DFT results

According to r2SCAN, the K-Al-Bi compound KAlBi (space group C2/m) has a density of 4.37 g/cm3, an energy relative to competing phases of 65 meV per atom and a cohesive energy of 2.54 eV atom⁻¹.